formula & symmetry & functional & remark & E_mix (ref. BeCd3Se4 and BeCd3Te4, both P-43m) [meV per atom] \\
\hline
BeCd3Te3Se & R3m, #160 & PBEsol+D3(BJ) & doubtful: it includes the strain energy of another functional's geometry & 13.11 \\